DFT results

Hf4C2AsS (P-6m2), bismuth at the arsenic position, 1 of 4 replaced by HSE06 => N(E) within ~0.4 eV of EF 0.246 states/eV per atom
Zr6PdTe2 (P31m) by optB88-vdW => N(E) within ~0.4 eV of EF 0.741 states/eV per atom
ThCr2Si2-type BaRu2As2 (I4/mmm), Cr substituting for Ru, 25% Cr by r2SCAN => N(E) within ~0.4 eV of EF 0.546 states/eV per atom, spin polarization around the Fermi energy -34.03 %, total spin moment ms of the cell 2.736 μB, maximum local spin moment 3.094 μB
Y5C (R-3m), N substituting for C, 1 in 4 by r2SCAN => N(E) within ~0.4 eV of EF 1.132 states/eV per atom
Zr6RuTe2 (P31m), I substituting for Te, 1 in 6 by r2SCAN => N(E) within ~0.4 eV of EF 0.733 states/eV per atom
Sc4PdNi3 (R-3m) by optB88-vdW => N(E) within ~0.4 eV of EF 0.711 states/eV per atom
Fe2NiTe2, Co substituting for Fe in a sheet, 1 in 8 by LDA => N(E) within ~0.4 eV of EF 0.873 states/eV per atom, spin polarization around the Fermi energy -27.97 %, total spin moment ms of the cell 17.83 μB, maximum local spin moment 2.420 μB
Ni2CuAl4 (R3m), neutral Al vacancy (site 1 of 4), 28-atom cell by r2SCAN => N(E) within ~0.4 eV of EF 0.490 states/eV per atom
Cu2Pd4AuSn (Amm2) by LDA => N(E) within ~0.4 eV of EF 0.358 states/eV per atom
CrPd3Au2 (P2/m), silver at the palladium position (next to 6 Au, 2 Cr and 4 Pd), 1 of 12 replaced by HISS => N(E) within ~0.4 eV of EF 0.216 states/eV per atom, total spin moment ms of the cell 0.000 μB, maximum local spin moment 3.703 μB
Sc2AuAg3 (P4mm) by PBEsol => N(E) within ~0.4 eV of EF 0.375 states/eV per atom
Ba2MgGa3Al4 (P-4m2), neutral aluminum-site vacancy (site 3 of 3), 30-atom simulation cell by r2SCAN+SOC => N(E) within ~0.4 eV of EF 0.333 states/eV per atom
LiBi (P4/mmm), Ge substituting for Bi, 1 in 16 by AM05 => N(E) within ~0.4 eV of EF 0.342 states/eV per atom
CrRh3 (Pm-3m), titanium at the chromium position, 1 of 8 replaced by HSE06 => N(E) within ~0.4 eV of EF 0.730 states/eV per atom, spin polarization around the Fermi energy 18.30 %, total spin moment ms of the cell 14.83 μB, maximum local spin moment 3.340 μB
ScPt2Zn2Ga2 (R-3m), neutral gallium on the platinum site, 28-atom simulation cell by r2SCAN => N(E) within ~0.4 eV of EF 0.365 states/eV per atom
W2N3 (P63/mmc) by SG4 => N(E) within ~0.4 eV of EF 0.389 states/eV per atom